Computed values

ReSTe in P-6m2 by PBE => calculated Eg 0.00 eV
NbZrV2Si4 in Pmm2 by PBE => calculated Eg 0.00 eV
TiMoC in P3m1 by optB88-vdW => calculated Eg 0.00 eV
AlSb in F-43m, on the lattice of GaSb by PBE+D3 => calculated Eg 1.24 eV; vs measured: unstrained AlSb (zincblende, F-43m): band gap 1.6 eV (0 K)